The reaction O-Si(SiCl3)Cl2* + H2O + H2O → O-Si(SiCl3)Cl(OH)* + HCl + H2O (co-reactant's ligand exchange; following O-H* + Si2Cl6 → O-Si(SiCl3)Cl2* + HCl; the grafted Si is bonded to one O of the surface; SiCl3 = trichlorosilyl) on low-cristobalite SiO2(101) with 4.9 single silanol groups per square nanometre (surface supercell of 1.63 nm²) was studied in r2SCAN+rVV10 (remark: this method missed its lab check on barriers), where its energy barrier measured from the adsorbed state equals 0.57 eV, its ETS − E(separated reactants) equals -0.63 eV, its reverse barrier from the adsorbed products equals 0.19 eV and its overall activation energy, largest rise from any state to a later one, with desorption included equals 1.25 eV.